First-principles data

Formula & Space group & Method & Result \\
\hline
C3H19NNa2O12P2 & P-1 & r²SCAN+rVV10 & ⟨q_Bader⟩(Na) 0.90 e; ⟨q_Bader⟩(C) -0.11 e; ⟨q_Bader⟩(P) 3.61 e; ⟨q_Bader⟩(O) -1.40 e; ⟨q_Bader⟩(N) -1.19 e; ⟨q_Bader⟩(H) 0.49 e \\
Al1 La2 Y1 & P4mm & DFT (r2SCAN) & ⟨q_Bader⟩(La) 0.29 e; ⟨q_Bader⟩(Y) 0.95 e; ⟨q_Bader⟩(Al) -1.54 e \\
EuRh2As2 & I4/mmm & DFT (r2SCAN) & ⟨q_Bader⟩(Eu) 1.36 e; ⟨q_Bader⟩(Rh) -0.28 e; ⟨q_Bader⟩(As) -0.40 e \\
Mg1 Pd5 Pt2 & Pbam & DFT (r2SCAN) & ⟨q_Bader⟩(Mg) 1.63 e; ⟨q_Bader⟩(Pd) -0.13 e; ⟨q_Bader⟩(Pt) -0.50 e \\
Ni4 Y1 & C2/m & DFT (r2SCAN) & ⟨q_Bader⟩(Y) 1.65 e; ⟨q_Bader⟩(Ni) -0.41 e \\
C8H10Cl2O2Ru & P-1 & r²SCAN+rVV10 & ⟨q_Bader⟩(Ru) 0.97 e; ⟨q_Bader⟩(H) 0.14 e; ⟨q_Bader⟩(C) 0.13 e; ⟨q_Bader⟩(O) -1.16 e; ⟨q_Bader⟩(Cl) -0.57 e \\
Cr5 Mn1 V6 & Immm & DFT (r2SCAN) & ⟨q_Bader⟩(V) 0.49 e; ⟨q_Bader⟩(Cr) -0.42 e; ⟨q_Bader⟩(Mn) -0.84 e \\
C16H8Cl3Cu2N4S4Se4 & P-1 & r²SCAN+rVV10 & ⟨q_Bader⟩(Cl) -0.69 e \\
Br6 K1 Ti2 & C2/m & r²SCAN+U+rVV10 & ⟨q_Bader⟩(K) 0.86 e; ⟨q_Bader⟩(Ti) 1.67 e; ⟨q_Bader⟩(Br) -0.70 e \\
Ni2 Pt1 Rh1 W1 & P21/m & DFT (r2SCAN) & ⟨q_Bader⟩(W) 1.07 e; ⟨q_Bader⟩(Ni) -0.11 e; ⟨q_Bader⟩(Rh) -0.21 e; ⟨q_Bader⟩(Pt) -0.64 e \\
F6 Fe2 Sr1 & C2/m & r²SCAN+U & ⟨q_Bader⟩(Sr) 1.75 e; ⟨q_Bader⟩(Fe) 1.59 e; ⟨q_Bader⟩(F) -0.82 e \\
ScHf2InC & P4/mmm & DFT (r2SCAN) & ⟨q_Bader⟩(Sc) 1.50 e; ⟨q_Bader⟩(Hf) 1.32 e; ⟨q_Bader⟩(In) -1.71 e; ⟨q_Bader⟩(C) -2.43 e \\
Fe7 Ge4 & P-6m2 & DFT (r2SCAN) & ⟨q_Bader⟩(Fe) 0.18 e; ⟨q_Bader⟩(Ge) -0.31 e \\
I3 K2 Na1 & Immm & r²SCAN+rVV10 & ⟨q_Bader⟩(K) 0.82 e; ⟨q_Bader⟩(Na) 0.88 e; ⟨q_Bader⟩(I) -0.84 e \\
verneite (Na2Ca3Al2F14) & - & DFT (r2SCAN) & ⟨q_Bader⟩(Na) 0.91 e; ⟨q_Bader⟩(Ca) 1.70 e; ⟨q_Bader⟩(Al) 2.63 e; ⟨q_Bader⟩(F) -0.87 e \\
SrPdBi3 & Pmn21 & r²SCAN+rVV10 & ⟨q_Bader⟩(Sr) 1.40 e; ⟨q_Bader⟩(Pd) -0.66 e; ⟨q_Bader⟩(Bi) -0.25 e \\
O8 Pa1 Ta1 Tl2 & Cmmm & DFT (r2SCAN) & ⟨q_Bader⟩(Tl) 1.72 e; ⟨q_Bader⟩(Pa) 2.99 e; ⟨q_Bader⟩(Ta) 3.02 e; ⟨q_Bader⟩(O) -1.18 e \\
LaEu2SnN & P4/mmm & r²SCAN+rVV10 & ⟨q_Bader⟩(La) 1.42 e; ⟨q_Bader⟩(Eu) 1.24 e; ⟨q_Bader⟩(Sn) -2.07 e; ⟨q_Bader⟩(N) -1.84 e \\
Pa1 Rh1 S3 Tl1 & Cmcm & DFT (r2SCAN) & ⟨q_Bader⟩(Tl) 0.66 e; ⟨q_Bader⟩(Rh) -0.02 e; ⟨q_Bader⟩(Pa) 2.14 e; ⟨q_Bader⟩(S) -0.93 e \\
Ba2Cm(BO3)2Cl & P21/m & DFT (r2SCAN) & ⟨q_Bader⟩(Ba) 1.63 e; average Bader charge of Cm 2.20 e; ⟨q_Bader⟩(B) 2.40 e; ⟨q_Bader⟩(O) -1.57 e; ⟨q_Bader⟩(Cl) -0.83 e \\
barium hexafluorophosphate & P1 & r²SCAN+rVV10 & ⟨q_Bader⟩(Ba) 1.79 e; ⟨q_Bader⟩(P) 3.99 e; ⟨q_Bader⟩(F) -0.81 e \\
Ga3 Nb1 Ti2 & Cmmm & DFT (r2SCAN) & ⟨q_Bader⟩(Ti) 1.03 e; ⟨q_Bader⟩(Nb) 0.38 e; ⟨q_Bader⟩(Ga) -0.81 e \\
Co1 La2 O6 Sn1 & C2/m & r²SCAN+U & ⟨q_Bader⟩(La) 2.15 e; ⟨q_Bader⟩(Co) 1.41 e; ⟨q_Bader⟩(Sn) 2.52 e; ⟨q_Bader⟩(O) -1.37 e \\
Ni3 Ti5 & I4/mcm & DFT (r2SCAN) & ⟨q_Bader⟩(Ti) 1.07 e; ⟨q_Bader⟩(Ni) -1.79 e \\